First-principles data

r²SCAN run on CdOsF₆ [R3̄, No. 148] finished: cell length a = 5.129 angstrom, unit-cell edge length c = 14.85 angstrom, density ρ = 6.135 g/cc, mean nearest-neighbour distance = 1.992 angstrom
r2SCAN+D3(BJ) run on RbCdCl₂Br [P4/mmm, No. 123], +2% uniaxial strain along [001] finished: V/N = 30 Å³ per atom